## NbRb2F2Br4 [C2/m, #12], (110) surface plane, thickness t = 5.9 Å
r2SCAN meta-GGA results
mean nearest-neighbour distance: 2.458 Å
distance between the top and bottom atomic planes of the slab: 3.670 Å
shortest nearest-neighbor distance: 1.925 Å